| Compound | Case | Theory | Hirshfeld partial charge on Si at the reaction center of the product [e] |
|---|---|---|---|
| gas-phase reaction C6H5NH2 + cyclo[OSiH2OSiH2OSiH2OSiH2] → C6H5NHSiH2OSiH2OSiH2OSiH2OH | second reactant: a molecular model of a siloxane ring of four Si; surface modeled: silica | ωB97X-D3(BJ) | 0.45 |
| gas-phase reaction C6H5NH2 + cyclo[OSiH2OSiH2OSiH2] → C6H5NHSiH2OSiH2OSiH2OH | second reactant: a molecular model of a siloxane ring of three Si; surface modeled: silica | ωB97X-D3(BJ) | 0.46 |
| gas-phase reaction NH3 + cyclo[OSiH2OSiH2OSiH2] → NH2SiH2OSiH2OSiH2OH | second reactant: a molecular model of a siloxane ring of three Si; surface modeled: silica | ωB97X-D3(BJ) | 0.47 |
| gas-phase reaction NH3 + cyclo[CH2SiH2CH2SiH2] → CH3SiH2CH2SiH2NH2 | second reactant: a molecular model of a carbosilane ring of two Si; surface modeled: a low-k organosilicate | ωB97X-D3(BJ) | 0.36 |